HSE06 on r2SCAN geometries predicts that sulfur replacing germanium at the Shockley partial of 90° character in Ge (germanium) (space group Fd-3m) (Burgers vector 1/6⟨112⟩, line along ⟨110⟩, glide plane (111), core structure: glide set, with the double-period reconstruction, one defect per 16.1 Å of line) (remark: the same calculation in r2SCAN missed its lab check in Si; an electronic state is unsure) has a binding energy to the dislocation (positive = attractive) for a mid-gap Fermi level, charge state 0 at the core and +1 in the bulk of 1.49 eV and a binding energy to the dislocation in charge state 0 (positive = attractive) of 1.54 eV.
DLPNO-CCSD(T)/CBS//B3LYP-D4 plus ωB97M-V/SMD solvation predicts that the Si-Si oxidation step for Si in HCl/H₂O₂/H2O solution (cluster model: SiH(OH)₂-SiH₃) (3 further explicit waters, etchant at 1 mol/L, its parts already together, multistep oxidation) (remark: this method missed its lab check) has a G_rel of the reactant complex (RC) at 25 °C, with the infinitely separated reactants set to zero of 11.5 kJ mol⁻¹, a first transition-state Gibbs energy referenced to infinitely separated reactants (silicon–oxygen bond formation and 2 hydrogen transfers, 25 °C) of 61.2 kJ mol⁻¹, a free energy of the adduct intermediate relative to the isolated reactants at 25 °C of 40.3 kJ mol⁻¹, a ΔG(25 °C) for separated reactants → TS2 (Si–Si and O–O cleavage with Si–O formation and H transfer) of 81.5 kJ mol⁻¹ and a G_rel of the product complex (25 °C, reference: infinitely separated reactants) of -554.1 kJ mol⁻¹.
ωB97M-V//ωB97X-D3(BJ) gives the gas-phase dissociation Ti(OMe)4(AsH3)⁻ (in loosely held pieces) → Ti(OMe)3(AsH3)⁻ + OCH3 (remark: not checked against measurements; a ground state's spin is unsure) an E_diss at 0 K of 4.29 eV.
DD-RSH-CAM predicts that Se on O's site in alpha-Ga2O3 (space group R-3c) (remark: an unsure finite-size correction; the host's gap may be too wide) has a transition level ε(6+/5+) measured from the VBM of 1.90 eV and a transition level ε(6+/5+) measured down from the CBM of 4.00 eV.
DFT-r2SCAN predicts that an O atom (bonded to 1 In and 2 Ga; 3.48 Å from the defect) at interstitial H (charge -1; as a hydroxyl; nearest metals Ga at 2.3 Å, Ga at 2.4 Å, Ga at 2.6 Å, Ga at 2.7 Å and Ga at 2.8 Å) in amorphous In-Ga-Zn-O (In:Ga:Zn = 1:4:1) (remark: such values missed their lab check; a learned potential made the glass; metals trap two of the electrons, and in HSE06 such forms are almost never as stable as charge +1; includes a lasting rearrangement of the glass) has an oxygen-17 quadrupolar coupling C_Q of 6.73 MHz and a η (EFG) of 0.17.
DD-RSH-CAM predicts that a boron substitutional on aluminum (BAl) in ordered Ga₀.₈₇₅Al₀.₁₂₅As (space group F-43m) (an ordered alloy) has a sole stable charge state of 0.00 e.
DFT-HSE06 predicts that a zirconium substitutional on aluminum complexed with a nitrogen interstitial (Zr_Al–Nᵢ) in wurtzite aluminum nitride (space group P6₃mc) (charge +1, spin 1/2, about C1 symmetry, nucleus: Al with 4 N at 1.86 to 1.91 Å, 2.42 Å from the atom with the most spin) (remark: the isotropic part lacks core polarization) has a smallest-magnitude principal component of A(²⁷Al) of 31.5 MHz, an intermediate-magnitude principal value of the ²⁷Al hyperfine tensor of 32.1 MHz and a principal ²⁷Al hyperfine coupling of largest magnitude of 48.3 MHz.
r2SCAN on HSE06 geometries predicts that a gallium substitutional on hafnium complexed with an oxygen vacancy (GaHf–VO) in ordered Hf₀.₅Zr₀.₅O₂ (space group Pc) (polar orthorhombic phase, Hf and Zr in alternate (001) planes, charge +2, spin 1/2, on the O site with 2 Hf and 1 Zr at a mean 2.11 Å, about C1 symmetry, nucleus: O with 1 Hf at 2.07 Å, 2 Zr at 2.07 to 2.19 Å and 1 Ga at 2.37 Å, 2.71 Å from the atom with the most spin) has a CQ(¹⁷O) of -1.75 MHz and a Voronoi spin population of the atom of 0.040 electrons.
rev-vdW-DF2 gives HfCp(NMe2)3 adsorbed on bare β-Mo2N(001) (coverage 0.69 per nm², intact) (remark: partly dissociated, with a bond stretched by over 18%; the surface is metastable, as it has a lower form) a shortest Hf_ads–N_surf bond distance of 2.33 Å.
LAK ΔSCF on r2SCAN geometries predicts that a Mo atom (bonded to 1 O at 2.07 Å and 8 Mo at 2.58 to 3.23 Å; 2.5 Å from the defect's centre; in the electrode's outer plane) at an O vacancy (1.2 Å outside the electrode's outer plane) in a stack of Mo(110)/a-Al₂O₃/Mo(110) (+6.2 O/nm²) (remark: atoms' shifts narrowly missed their lab check; one small model of the interface; the stack has a lower, rebuilt form) has a Mo 3d5/2 CEBE (zero at EF, scale calibrated to one measured line) of 228.05 eV and a ΔBE of Mo 3d (reference: mean line inside the electrode, defect absent) of -0.06 eV.
r2SCAN+rVV10 predicts that the reaction In-O + H2 → In-H + H-O of one molecule with one In-O bond in a-InGaZnO₄ (at one 2.19 Å bond picked as typical, with the attacked In bonded to 6 O, and the leaving O to 4 In at angles of 108°, 112° and 139° to the bond) (remark: not checked against measurements; a learned potential made the glass; the search is unsure in glasses with a metal) has an E(pre-reaction complex) − E(empty glass) − E(free molecule) of 0.66 eV.
PBEsol with a finer k-mesh on r2SCAN+rVV10 geometries gives the LaNiO₃(001)/Pca2_1-HfO₂(001)/LaNiO₃(001) heterostructure in short circuit with NiO₂ electrode termination at both interfaces (8 cation planes thick, cubic perovskite LaNiO3 strained to fit the film, abrupt single-domain model, polarization counted from cubic fluorite) (remark: the same calculation in HSE06 missed its lab check; the electrode is strained by up to 6.6%; an electrode reconstructed; sensitive to spin; a band edge is near the Fermi level in r2SCAN+rVV10, so carriers may spill into the film) a φBp at the interface where P points from the electrode into the film of 0.18 eV and a hole SBH at the interface on the head side of the polarization vector of 0.16 eV.